Simulation summary

| Formula | Case | Functional | Remark | Result |
|---|---|---|---|---|
| interstitially incorporated Ru in H-containing amorphous SiBCN (8% H) | q = +2, midgap Fermi level, mean over the most stable site in each supercell | r2SCAN+rVV10 on r2SCAN geometries | not checked against measurements; the glass is a bond-switching model; the guest binds to a flaw of the glass in some cells; the glass settled further in some cells | solution energy referenced to bulk Ru 2.37 eV; solution energy with a gas-phase Ru atom as reference -4.30 eV |
| clean Ge(001) 2×1 | reaction AsH3(g) → AsH2* + H* (dissociative adsorption; AsH2 goes to the Ge atom and H to the Sn atom) at neighbouring atoms of two dimers in one row (bare Ge and bare Sn), cell cross-section 2.56 nm² parallel to the surface | transition-state theory on HSE06-D3(BJ)//r2SCAN+rVV10 | r2SCAN+rVV10 missed its lab check on barriers | decadic logarithm of the rate per available site in 1/s, from the gas phase over the barrier, at 1 Torr and 300 °C 4.3; decadic logarithm of the rate per available site in 1/s, from the gas phase over the barrier, at 1 Torr and 400 °C 4.0; decadic logarithm of the rate per available site in 1/s, from the gas phase over the barrier, at 1 Torr and 500 °C 3.8 |
| Gd-substituted wurtzite AlN (33.3% cation-site substitution) | (0001) film, biaxial strain ε = +3%, one Al32Gd16N48 quasirandom cell, no domain walls | LDA | the same calculation in r2SCAN+rVV10 missed its lab check | substrate-clamped piezoelectric constant d33,f in the out-of-plane direction 12.34 pm/V |
| gaseous TaF4(OH) | name: tetrafluoro(hydroxo)tantalum | B2GP-PLYP-D3(BJ)//ωB97X-D3(BJ) | not checked against measurements | ionisation energy (vertical) 13.76 eV; IE_ad 11.55 eV; vertical electron affinity EA_v 0.13 eV; EA_ad 0.88 eV; anion vertical electron detachment energy (VEDE) 2.06 eV |
| gaseous [B(iPr)3]2 | - | PBE0-D3(BJ) | - | permanent electric dipole moment 0.00 D; orbital energy of the HOMO -7.46 eV; computed HOMO/LUMO gap, ΔEH-L 6.92 eV; ZPE correction to the electronic energy 1500.4 kJ mol⁻¹; S⦵(298 K) 798 J/(mol K); harmonic wavenumber of the strongest infrared band 3030 1/cm |
| amorphous 1:1:4 indium-gallium-zinc oxide | O atom (of a hydroxyl; neighbours Zn at 2.04 Å (which has 5 O), Zn at 2.05 Å (4 O), In at 2.14 Å (5 O); H at 0.991 Å; 0.99 Å from the defect) at interstitial H (charge +1; as a hydroxyl; nearest metals In at 2.5 Å, Zn at 2.5 Å, Zn at 2.5 Å, Zn at 2.7 Å and In at 2.8 Å), 1 eV line broadening, absolute energy scale set by the measured peak of ZnO | r2SCAN with a full core hole | not checked against measurements; a learned potential made the glass; includes a lasting rearrangement of the glass | X-ray absorption cross-section σ at O K-edge peak 1 of 2 1.26 Mb; peak absorption cross section at the oxygen K edge (2nd peak out of 2) 1.33 Mb |
| one Cs atom on free-standing monolayer 1H-WS2 with one W vacancy | - | HSE06+rVV10 on r2SCAN+rVV10 geometries | the same calculation in r2SCAN+rVV10 missed its lab check | adsorption energy at the most stable site, relative to the isolated atom (positive = bound) 3.67 eV; transition-state energy for penetration relative to the free atom 1.90 eV; ΔE_min (ref. adatom on pristine sheet) -2.03 eV; energy difference between the penetration transition state and an adatom on the pristine sheet, positive if the transition state is higher 3.54 eV |
| amorphous InGaZnO4 (a-InGaZnO4) | In atom (neighbours O at 2.08, 2.09, 2.17, 2.22, 2.25 and 2.29 Å; nearest metal Zn at 3.13 Å; 5.13 Å from the defect) at interstitial H (charge 0; as H on metal; nearest metals Zn at 1.7 Å, Zn at 1.7 Å, Ga at 3.1 Å, Ga at 3.2 Å and Zn at 3.4 Å) | LAK on r2SCAN geometries | a learned potential made the glass; the structure isn't a minimum in HSE06; this form is never the stable one in HSE06 | Ns↑ − Ns↓ in the atom's PAW sphere -0.001 electrons; p contribution to the atom's net spin in its projector augmented-wave (PAW) sphere -0.001 electrons; spin-up minus spin-down d occupation in the atom's PAW sphere 0.001 electrons |